Simulation summary

Task: estimate the r²SCAN result for monoclinic AuGa2Zn in P21/m.
Answer: width of hyperbolic range 0.00 eV and mean interband ε2 from 800 to 2500 nm 49

Q: What does r²SCAN give for Tl2Mn2SnS6 in C2/m?
A: The net magnetic moment is 0.73 μB per atom.

Task: estimate the r²SCAN+rVV10 result for orthorhombic MoNbTe8V2 in Pmm2.
Answer: magnetisation 0.046 T and spin polarisation at Fermi level 42 %

Q: What does r²SCAN give for orthorhombic FeNi3 in Pmmm?
A: The permittivity at 633 nm (ε1) is -7.8 and the permittivity at 633 nm (ε2) is 29.

Task: estimate the r²SCAN result for monoclinic CoLa8Ni2Ru in P2/m.
Answer: states at the Fermi level per eV per atom of its element (La 5d) 0.83, states at the Fermi level per eV per atom of its element (La 4f) 0.074, states at the Fermi level per eV per atom of its element (Co 3d) 0.24, states at the Fermi level per eV per atom of its element (Ni 3d) 0.17 and states at the Fermi level per eV per atom of its element (Ru 4d) 0.16

Task: estimate the r²SCAN+rVV10 shifted to the HSE06 gap result for monoclinic C10H4Cl4N2O2 in C2/c.
Answer: onset of direct absorption at 1 per μm 3.70 eV, calculated onset above band gap 0.10 eV, onset of direct absorption at 10 per μm 3.73 eV, direct absorption at 589 nm 0.00 per μm and efficiency of an ideal solar cell 0.5 μm thick by direct absorption 0.5 %

Q: What does r²SCAN give for orthorhombic AgAlMg2 in Cmcm?
A: The width of hyperbolic range is 0.00 eV and the mean interband ε2 from 800 to 2500 nm is 66.

Q: What does r²SCAN give for tetragonal InSr in I4/mmm?
A: The plasma frequency is 3.39 eV, the rms Fermi velocity is 5.48 ×10⁵ m/s, the resistivity times mean free path is 24.3 ×10⁻¹⁶ Ω m², the lowest plasma frequency is 2.55 eV, the highest plasma frequency is 4.63 eV and the resistivity times mean free path along best axis is 12.8 ×10⁻¹⁶ Ω m².

Task: estimate the r²SCAN+rVV10 result for rhombohedral ScTe2Tl in R-3m.
Answer: elastic constant (C11) 70.3 GPa, elastic constant (C12) 19.8 GPa, elastic constant (C13) 26.9 GPa, elastic constant (C33) 65.6 GPa, elastic constant (C44) 30.9 GPa and elastic constant (C14) 12.7 GPa

Task: estimate the r²SCAN result for tetragonal O16Rh3RuSr8 in I-4.
Answer: site moments (Ru) 1.39 μB

Task: estimate the r²SCAN result for monoclinic N3PSi in Cc.
Answer: distance to the next valence band 0.00 eV

Q: What does r²SCAN+U+rVV10 give for α-VO(HPO4)·2H2O?
A: The bulk modulus is 39 GPa.

Q: What does r²SCAN give for orthorhombic AgZn14Zr in Amm2?
A: The permittivity at 633 nm (ε1) is -13 and the permittivity at 633 nm (ε2) is 35.

Q: What does r²SCAN give for orthorhombic Pt8SbY2 in Amm2?
A: The width of hyperbolic range is 0.00 eV and the mean interband ε2 from 800 to 2500 nm is 51.

Q: What does r²SCAN give for hexagonal Au3LaPt2 in P6/mmm?
A: The interband ε2 (3 eV) is 12 and the interband ε2 (5 eV) is 6.2.

Task: estimate the r²SCAN result for TiNbCAs in P63mc.
Answer: resistivity times mean free path along worst axis 35.7 ×10⁻¹⁶ Ω m²

Task: estimate the r²SCAN result for Sc2RuAg2 in I4/mmm.
Answer: states at the Fermi level per eV per atom of its element (Sc 3d) 0.55, states at the Fermi level per eV per atom of its element (Ru 4d) 0.24 and states at the Fermi level per eV per atom of its element (Ag 4d) 0.031

Q: What does r²SCAN give for tetragonal Co2IrNb2 in P4/mbm?
A: The states at the Fermi level is 0.42 per eV per atom.

Task: estimate the r²SCAN result for tetragonal GeSiSrZn2 in I4mm.
Answer: mean Bader charge (Sr) 1.38 e, mean Bader charge (Zn) 0.09 e, mean Bader charge (Ge) -0.89 e and mean Bader charge (Si) -0.66 e

Task: estimate the r²SCAN+U result for MnZrF6 in R-3.
Answer: calculated least direct gap slope with log volume 0.44 eV, log moment slope with log volume 0.00 and hydrostatic bulk modulus 4.9 GPa

Q: What does r²SCAN give for RbAgC2 in P4/mmm?
A: The nearest neighbours (C–C) is 1.24 Å, the nearest neighbours (Ag–C) is 2.03 Å and the nearest neighbours (Rb–C) is 3.24 Å.

Task: estimate the r²SCAN+rVV10 shifted to the HSE06 gap result for C16H16Au2Cl4CuN10 in C2/m.
Answer: refractive index at long wavelengths 1.70, electronic permittivity 2.87, refractive index at 589 nm 1.72, birefringence at long wavelengths 0.243, birefringence at 589 nm 0.256 and Abbe number 36

Q: What does r²SCAN+rVV10 give for tetragonal Ag2HgS4Sn in I-42m?
A: The electron density of states mass is 0.076 m_e, the effective density of conduction states at 300 K is 5.3e+17 per cm³, the distance to the next conduction band is 2.56 eV, the hole mass is 0.77 m_e, the hole density of states mass is 1.5 m_e and the effective density of valence states at 300 K is 4.7e+19 per cm³.

Task: estimate the r²SCAN result for SrMg3In4 in P4/mmm.
Answer: calculated band gap 0.00 eV